Calculated properties

Crystal  Symmetry  System  Theory  Remark  Result
orthorhombic Bi₂TiFeO₆  Amm2, orthorhombic  -  MACE-MPA-0 (machine-learned potential)  without LO-TO splitting  highest zone-center phonon frequency 701 cm-1
HfSn₂S₅Se  -  2D slab  PBE0@PBE  -  theoretical band gap 2.12 eV